First-principles data

Compound, System, Method, Remark, Result
non-crystalline Si₃N₄ with 4.3 surface NH₂ and 4.3 surface NH per square nanometer, "bis(diethylamino)silane adsorbed, cell footprint 2.33 nm²", transition-state theory on r2SCAN+rVV10, not checked against measurements; one patch of a glass that a learned potential made; the slab has a lower form, "Arrhenius Ea for molecular desorption at 250 °C 0.80 eV; log₁₀ of the Arrhenius prefactor for desorption of the intact molecule, in s⁻¹, at 250 °C 18.9; common logarithm of k_des in s⁻¹ for the molecularly adsorbed species leaving intact at 150 °C 9.3; common logarithm of k_des in s⁻¹ for the molecularly adsorbed species leaving intact at 250 °C 11.2; common logarithm of k_des in s⁻¹ for the molecularly adsorbed species leaving intact at 350 °C 12.4"
"hydroxylated monoclinic ZrO2(-111), with 4.5 bridging OH per nm²", "bis(ethylcyclopentadienyl)ruthenium adsorbed on a full inhibitor layer of acetic acid (bound by AcOH + OH* → C2H3O2* + H2O; 4.5 per nm²), 1.33 nm² cell", transition-state theory on ωB97M-V//r2SCAN+rVV10, not checked against measurements; with estimated vibrations, Arrhenius Ea for molecular desorption at 250 °C 1.00 eV; common logarithm of k_des in s⁻¹ for the molecularly adsorbed species leaving intact at 150 °C 6.3; common logarithm of k_des in s⁻¹ for the molecularly adsorbed species leaving intact at 250 °C 8.6; common logarithm of k_des in s⁻¹ for the molecularly adsorbed species leaving intact at 350 °C 10.2
OH-terminated amorphous Al₂O₃ (7.2 OH nm⁻²), "chlorotrimethylsilane adsorbed, cell footprint 1.11 nm²", transition-state theory on optB88-vdW//r2SCAN+rVV10, not checked against measurements; one patch of a glass that a learned potential made; the slab has a lower form, Arrhenius Ea for molecular desorption at 250 °C 0.74 eV; common logarithm of k_des in s⁻¹ for the molecularly adsorbed species leaving intact at 150 °C 7.6; common logarithm of k_des in s⁻¹ for the molecularly adsorbed species leaving intact at 250 °C 9.3; common logarithm of k_des in s⁻¹ for the molecularly adsorbed species leaving intact at 350 °C 10.5; common logarithm of k_des in s⁻¹ for the molecularly adsorbed species leaving intact at 450 °C 11.2
bare Cu(111) slab, "benzoic acid adsorbed, cell footprint 0.88 nm²", transition-state theory on r2SCAN+rVV10, -, "Arrhenius Ea for molecular desorption at 250 °C 0.92 eV; log₁₀ of the Arrhenius prefactor for desorption of the intact molecule, in s⁻¹, at 250 °C 17.0; common logarithm of k_des in s⁻¹ for the molecularly adsorbed species leaving intact at 150 °C 6.1; common logarithm of k_des in s⁻¹ for the molecularly adsorbed species leaving intact at 250 °C 8.2; common logarithm of k_des in s⁻¹ for the molecularly adsorbed species leaving intact at 350 °C 9.6; common logarithm of k_des in s⁻¹ for the molecularly adsorbed species leaving intact at 450 °C 10.6"
OH-terminated amorphous SiO₂ (4.1 OH nm⁻²), "methoxo(methyl)bis(methylcyclopentadienyl)hafnium adsorbed on a full inhibitor layer of trimethoxy(propyl)silane (bound by Si(nPr)(OMe)3 + H* → SiC5H13O2* + CH4O; 2.8 per nm²), less one molecule per cell,, cell footprint 1.45 nm²", transition-state theory on rev-vdW-DF2//r2SCAN+rVV10, not checked against measurements; one patch of a glass that a learned potential made; the slab has a lower form; with estimated vibrations, Arrhenius Ea for molecular desorption at 250 °C 0.66 eV; common logarithm of k_des in s⁻¹ for the molecularly adsorbed species leaving intact at 150 °C 10.9; common logarithm of k_des in s⁻¹ for the molecularly adsorbed species leaving intact at 250 °C 12.4
bare Mo(110), "phenol adsorbed, 1.12 nm² cell", transition-state theory on r2SCAN+rVV10, -, "Arrhenius Ea for molecular desorption at 250 °C 3.03 eV; log₁₀ of the Arrhenius prefactor for desorption of the intact molecule, in s⁻¹, at 250 °C 18.7; common logarithm of k_des in s⁻¹ for the molecularly adsorbed species leaving intact at 150 °C -17.4; common logarithm of k_des in s⁻¹ for the molecularly adsorbed species leaving intact at 250 °C -10.5; common logarithm of k_des in s⁻¹ for the molecularly adsorbed species leaving intact at 350 °C -5.8; common logarithm of k_des in s⁻¹ for the molecularly adsorbed species leaving intact at 450 °C -2.5"
OH-terminated amorphous Ta₂O₅ (4.7 OH nm⁻²), "HfI4 adsorbed, cell footprint 1.27 nm²", transition-state theory on ωB97M-V//r2SCAN+rVV10, not checked against measurements; includes a surface proton's move; one patch of a glass that a learned potential made; the slab has a lower form, Arrhenius Ea for molecular desorption at 250 °C 2.66 eV; common logarithm of k_des in s⁻¹ for the molecularly adsorbed species leaving intact at 150 °C -13.7; common logarithm of k_des in s⁻¹ for the molecularly adsorbed species leaving intact at 250 °C -7.6; common logarithm of k_des in s⁻¹ for the molecularly adsorbed species leaving intact at 350 °C -3.6; common logarithm of k_des in s⁻¹ for the molecularly adsorbed species leaving intact at 450 °C -0.6
bare Ru(0001) slab, "Hf(NO3)4 adsorbed on a full inhibitor layer of butanethiol (bound by BuSH → C4H9S* + ½ H2; 5.7 per nm²), less one molecule per cell,, cell footprint 1.57 nm²", transition-state theory on rev-vdW-DF2//r2SCAN+rVV10, "not checked against measurements; the adsorbed precursor is ionized, so this holds only at about one per cell; with estimated vibrations", Arrhenius Ea for molecular desorption at 250 °C 0.87 eV; common logarithm of k_des in s⁻¹ for the molecularly adsorbed species leaving intact at 150 °C 7.2; common logarithm of k_des in s⁻¹ for the molecularly adsorbed species leaving intact at 250 °C 9.2; common logarithm of k_des in s⁻¹ for the molecularly adsorbed species leaving intact at 350 °C 10.6
OH-terminated amorphous HfO₂ (6.7 OH nm⁻²), "HfI4 adsorbed on a full inhibitor layer of ethanol (bound by EtOH + OH* → C2H5O* + H2O; 5.9 per nm²), cell footprint 1.19 nm²", transition-state theory on r2SCAN+rVV10, not checked against measurements; one patch of a glass that a learned potential made; with estimated vibrations, "Arrhenius Ea for molecular desorption at 250 °C 0.58 eV; log₁₀ of the Arrhenius prefactor for desorption of the intact molecule, in s⁻¹, at 250 °C 17.8; common logarithm of k_des in s⁻¹ for the molecularly adsorbed species leaving intact at 150 °C 10.9; common logarithm of k_des in s⁻¹ for the molecularly adsorbed species leaving intact at 250 °C 12.2; common logarithm of k_des in s⁻¹ for the molecularly adsorbed species leaving intact at 350 °C 13.1"
bare W(110), "MoCl5 adsorbed on a full inhibitor layer of 1,3-dimethylimidazol-2-ylidene (bound by IMe → C5H7N2* + ½ H2; 3.4 per nm²), less one molecule per cell,, 1.48 nm² cell", transition-state theory on rev-vdW-DF2//r2SCAN+rVV10, not checked against measurements; with estimated vibrations, Arrhenius Ea for molecular desorption at 400 °C 3.67 eV; common logarithm of k_des in s⁻¹ for the molecularly adsorbed species leaving intact at 250 °C -16.7; common logarithm of k_des in s⁻¹ for the molecularly adsorbed species leaving intact at 400 °C -8.8; common logarithm of k_des in s⁻¹ for the molecularly adsorbed species leaving intact at 550 °C -3.8
amorphous WO3 with 4.1 OH per nm² (a model of tungsten's native oxide), "bis(ethylcyclopentadienyl)ruthenium adsorbed, 1.46 nm² cell", transition-state theory on optB88-vdW//r2SCAN+rVV10, not checked against measurements; one patch of a glass that a learned potential made, Arrhenius Ea for molecular desorption at 250 °C 1.22 eV; common logarithm of k_des in s⁻¹ for the molecularly adsorbed species leaving intact at 150 °C 3.3; common logarithm of k_des in s⁻¹ for the molecularly adsorbed species leaving intact at 250 °C 6.1; common logarithm of k_des in s⁻¹ for the molecularly adsorbed species leaving intact at 350 °C 8.0; common logarithm of k_des in s⁻¹ for the molecularly adsorbed species leaving intact at 450 °C 9.3
pristine (100) surface of TiN, "1,2-ethanedithiol adsorbed, cell footprint 1.16 nm²", transition-state theory on rev-vdW-DF2//r2SCAN+rVV10, not checked against measurements; its electronic state is in doubt, Arrhenius Ea for molecular desorption at 250 °C 1.00 eV; common logarithm of k_des in s⁻¹ for the molecularly adsorbed species leaving intact at 150 °C 5.4; common logarithm of k_des in s⁻¹ for the molecularly adsorbed species leaving intact at 250 °C 7.7; common logarithm of k_des in s⁻¹ for the molecularly adsorbed species leaving intact at 350 °C 9.2; common logarithm of k_des in s⁻¹ for the molecularly adsorbed species leaving intact at 450 °C 10.3
OH-terminated amorphous TiO₂ (4.1 OH nm⁻²), "MoCl5 adsorbed on a full inhibitor layer of butanethiol (bound by BuSH + OH* → C4H9S* + H2O; 2.7 per nm²), cell footprint 1.46 nm²", transition-state theory on HSE06-D3(BJ)//r2SCAN+rVV10, not checked against measurements; one patch of a glass that a learned potential made; with estimated vibrations, Arrhenius Ea for molecular desorption at 400 °C 1.74 eV; common logarithm of k_des in s⁻¹ for the molecularly adsorbed species leaving intact at 250 °C 1.8; common logarithm of k_des in s⁻¹ for the molecularly adsorbed species leaving intact at 400 °C 5.5; common logarithm of k_des in s⁻¹ for the molecularly adsorbed species leaving intact at 550 °C 7.9
wurtzite CoO(0001) with 5.7 bridging OH per nm² (a model of cobalt's native oxide), "bis(ethylcyclopentadienyl)ruthenium adsorbed, 1.40 nm² cell", transition-state theory on HSE06-D3(BJ)//r2SCAN+rVV10, not checked against measurements, Arrhenius Ea for molecular desorption at 250 °C 0.90 eV; common logarithm of k_des in s⁻¹ for the molecularly adsorbed species leaving intact at 150 °C 6.7; common logarithm of k_des in s⁻¹ for the molecularly adsorbed species leaving intact at 250 °C 8.8; common logarithm of k_des in s⁻¹ for the molecularly adsorbed species leaving intact at 350 °C 10.2; common logarithm of k_des in s⁻¹ for the molecularly adsorbed species leaving intact at 450 °C 11.1